At the r²SCAN level, Zr on Si's site next to a vacancy of O in α-quartz SiO2 (P3221) (net spin 0 μB at charge +2 and 1 μB at charge +1, in a metastable form at charge +1) (remark: it has rearranged away from the named sites; one charge is never the lowest (negative U); an unsure charge correction) shows a ΔQ (+2/+1) of 17.45 amu^½ Å and a largest atomic displacement between the +2 and +1 charge states of 1.75 angstrom.
According to r2SCAN-D4//ωB97X-D3(BJ), gaseous SeH(NiPr2) (name: (diisopropylamido)hydridoselenium) (remark: not checked against measurements) has a vertical ionization energy of 7.91 eV, an adiabatic electron affinity (AEA) with the anion as a loose complex of fragments of 0.87 eV and a VDE of the anion (dissociated into weakly bound fragments) of 2.45 eV.
At the r2SCAN ΔSCF on r2SCAN+rVV10 geometries level, a C atom (bonded to 3 H and Al) of intact adsorbed AlMeCl2 on Si(100)-(2×1) with one OH and one H coadsorbed on each dimer in a non-alternating arrangement along the row (θ = 0.85 nm⁻²) (remark: its lab check passed, but had no case like this; the surface is metastable, as it has a lower form) shows a C 1s binding energy (referenced to the vacuum level of the adsorbate-free surface, calibrated to one measured line) of 288.23 eV.
At the binary-encounter-Bethe (BEB) theory on G0W0 levels//ωB97X-D3(BJ) level, gaseous RuHF2 (name: difluorohydridoruthenium) (remark: not checked against measurements) shows a Maxwell-averaged electron ionisation rate coefficient ⟨σv⟩ at Te = 2 eV of 1e-16 m³/s, a Maxwell-averaged electron ionisation rate coefficient ⟨σv⟩ at Te = 3 eV of 1e-15 m³/s, a Maxwell-averaged electron ionisation rate coefficient ⟨σv⟩ at Te = 5 eV of 8e-15 m³/s and a Maxwell-averaged electron ionisation rate coefficient ⟨σv⟩ at Te = 10 eV of 4.7e-14 m³/s.
At the ωB97M-V//ωB97X-D3(BJ) level, the gas-phase protolysis Mo((CH3)3CN)2Cl2 + N2H4 → Mo((CH3)3CN)2(NH2NH)Cl + HCl (remark: this method missed its lab check on activation energies) shows a relative enthalpy ΔH of the singlet TS in step 2 of 2 at 298 K (separated reactants as zero) of 18.3 kJ mol⁻¹.
At the r²SCAN level, an O atom (neighbours In at 2.09 Å (which has 5 O), In at 2.12 Å (5 O), In at 2.24 Å (6 O), In at 2.50 Å (5 O); 2.54 Å from the defect) at interstitial H (charge -1; as H on metal; nearest metals In at 1.8 Å, In at 2.2 Å, In at 2.8 Å, In at 3.0 Å and In at 3.3 Å) in indium zinc oxide (amorphous, 5 In per 1 Zn) (remark: not checked against measurements; a learned potential made the glass; the structure isn't a minimum in HSE06; usually not the lowest form at this charge; without the cell's charged background, about 0.2 eV higher per unit of positive charge; with the core hole its sign may differ) shows an initial-state contribution to the O 1s binding energy shift from the average over O atoms in the defect-free film of -0.15 eV and an initial-state oxygen 1s core-electron binding energy minus that of the same atom without the defect of -0.46 eV.
According to r²SCAN, an O atom (neighbours Zn at 1.89 Å (which has 5 O), Zn at 1.98 Å (2 O), Zn at 2.01 Å (5 O), In at 2.16 Å (6 O); 3.8 Å from the defect) at an O vacancy holding one H (charge -1; as H on metal; the missing O was bonded to 5 Zn; nearest metals Zn at 1.8 Å, Zn at 1.9 Å, Zn at 2.1 Å, Zn at 2.2 Å and Zn at 2.3 Å) in amorphous In-Zn oxide (In:Zn = 1:2) (remark: such values missed their lab check; a learned potential made the glass; it may ionize in a larger cell; metals trap two of the electrons, and in HSE06 such forms are almost never as stable as charge +1) has a ¹⁷O quadrupolar coupling constant C_Q of -1.44 MHz and an asymmetry parameter η of the electric field gradient tensor of 0.22.
According to r2SCAN ΔSCF on HSE06 geometries, an O atom (bonded to 1 Si at 1.63 Å, 1 Hf at 2.09 Å and 1 Zr at 2.33 Å; 3.2 Å from the defect's centre; at the interface) at an O vacancy with added H (charge 0; spin moment 1 μB; 0.7 Å into the orthorhombic Hf0.5Zr0.5O2 from the interface) in a stack of (100)-oriented orthorhombic Hf0.5Zr0.5O2 on amorphous SiO2 (remark: atoms' shifts narrowly missed their lab check; one small model of the interface; the alloy is an ordered stand-in; the mean of any spin-split line) has an O 1s BE shift vs. the same atom without the defect of -0.08 eV.
At the rev-vdW-DF2 level, the reaction MoCl5* + SiCl3* → MoCl4* + SiCl4* on Si-terminated hexagonal MoSi2(10-11) (remark: this method puts whole depositions too far uphill; the surface itself rearranges) shows a ΔE of reaction with adsorbates at infinite separation of 0.21 eV.
At the ωB97M-V/SMD//B3LYP-D4 level, the aqueous cleavage of the Si-O bond of Si(OSiH3)2F-OSiH3 (a cluster model of SiO2) by water (helped by acetic acid) (3 additional explicit water molecules, 1 M etchant, associative mechanism) (remark: this method missed its lab check; the change with temperature is unreliable) shows a ΔG‡ at 80 °C (maximum rise in G from the reactants or any prior minimum) of 76.5 kJ mol⁻¹ and a log10(k_Eyring/s⁻¹) per bond at 80 °C with 1 mol/L etchant of 1.5.
According to r2SCAN+rVV10, the reaction CCl4(g) → CCl3* + Cl* (dissociative adsorption; CCl3 goes to the As atom and Cl to the Ga atom) at two bonded surface atoms (bare Ga and bare As) on clean GaAs(110) surface (1.35 nm² surface cell) has a Bader charge of reacting As (TS) of -0.63 e, a Bader charge of reacting Ga (TS) of 0.85 e, a Bader charge of reacting C (TS) of 0.47 e and a Bader charge of reacting Cl (TS) of -0.48 e.
At the HSE06 on r2SCAN geometries level, an O atom (bonded to 1 Ga and 2 Zn; 3.31 Å from the defect) at interstitial H (charge -1; as a hydroxyl; nearest metals Zn at 2.4 Å, Ga at 2.4 Å, Zn at 2.5 Å, Zn at 2.6 Å and Ga at 2.6 Å) in amorphous multicomponent oxide with In, Ga and Zn cations in a mole ratio of 1:3:6 (remark: such values missed their lab check; a learned potential made the glass; metals trap two of the electrons, and in HSE06 such forms are almost never as stable as charge +1; includes a lasting rearrangement of the glass) shows a ¹⁷O quadrupolar coupling constant C_Q of 4.26 MHz.